CoIr$_{2}$Ru [I4/mmm] by HSE => electronic DOS in a window of about ±0.2 eV centered on the Fermi energy 0.671 states/eV per atom, electron spin polarization in an energy window around E$_{F}$ 11.37 %, largest on-site spin moment 2.240 Bohr magnetons
Zn$_{2}$Ca$_{2}$Sr [I4/mmm] by TM => electronic DOS in a window of about ±0.2 eV centered on the Fermi energy 0.959 states/eV per atom
Ni$_{4}$IrSc$_{5}$ [P4/mmm], (110) surface plane, 8.8 Å slab by GGA-PBEsol => electronic DOS in a window of about ±0.2 eV centered on the Fermi energy 0.566 states/eV per atom
MoTiSi [Pnma], (001) surface plane, 12.0 Å slab by vdW-DF2 => electronic DOS in a window of about ±0.2 eV centered on the Fermi energy 0.660 states/eV per atom
ScRu2Bi, (110) film, about 9 Å thick, with Cu for the outermost Ru by GGA-PBEsol => electronic DOS in a window of about ±0.2 eV centered on the Fermi energy 0.394 states/eV per atom
ULi$_{2}$N$_{2}$ [P$\bar{3}$m1], (11$\bar{2}$0) surface plane, 3.4 Å slab by GGA-PBEsol => electronic DOS in a window of about ±0.2 eV centered on the Fermi energy 0.952 states/eV per atom, electron spin polarization in an energy window around E$_{F}$ 73.30 %, largest on-site spin moment 1.004 Bohr magnetons
Ga$_{2}$YLa [P4/mmm], (110) surface plane, 20.5 Å slab by r2SCAN+SOC => electronic DOS in a window of about ±0.2 eV centered on the Fermi energy 0.523 states/eV per atom
MoNbTaP$_{3}$ [Amm2], (010) surface plane, 8.1 Å slab by r²SCAN (remark: doubtful: the cells may differ in a second way, such as a distortion that only some of them made, so their differences needn't come from the stated change) => electronic DOS in a window of about ±0.2 eV centered on the Fermi energy 0.613 states/eV per atom
RuRh, (10-11) film, about 9 Å thick ({20-21} on the underlying hexagonal axes) by GGA-PBEsol => electronic DOS in a window of about ±0.2 eV centered on the Fermi energy 1.380 states/eV per atom
NiNb$_{2}$ [I4/mcm], (100) surface plane, 12.3 Å slab by DFT-LDA => electronic DOS in a window of about ±0.2 eV centered on the Fermi energy 1.218 states/eV per atom
Pd$_{4}$LaGe$_{2}$ [P4$_{2}$/mnm], (001) surface plane, 3.9 Å slab by HSE (remark: doubtful) => electronic DOS in a window of about ±0.2 eV centered on the Fermi energy 0.670 states/eV per atom
ZrSc$_{3}$, (0001) slab, about 8 Å thick, with yttrium in place of the outermost scandium by HSE => electronic DOS in a window of about ±0.2 eV centered on the Fermi energy 1.001 states/eV per atom
ZnFe$_{4}$Hf$_{5}$ [P4/mmm], (101) surface plane, 12.2 Å slab by HSE => electronic DOS in a window of about ±0.2 eV centered on the Fermi energy 0.439 states/eV per atom
InTeS$_{2}$ [R$\bar{3}$m] by GGA-PBEsol => electronic DOS in a window of about ±0.2 eV centered on the Fermi energy 0.331 states/eV per atom, average electron speed at the Fermi level 5.644 10⁵ m/s, shear modulus (VRH average) 11.43 GPa, Young's modulus (Voigt–Reuss–Hill average) 32.30 GPa, elastic constant C$_{11}$ 63.49 GPa, elastic constant C$_{12}$ 52.72 GPa
Au3Ag2 [P4/m], (110) surface, 9.0 Å film by DFT-LDA (remark: doubtful) => electronic DOS in a window of about ±0.2 eV centered on the Fermi energy 0.328 states/eV per atom
GaPdRu$_{2}$Sc$_{4}$ [R$\bar{3}$m] by vdW-DF3-opt1 => electronic DOS in a window of about ±0.2 eV centered on the Fermi energy 0.489 states/eV per atom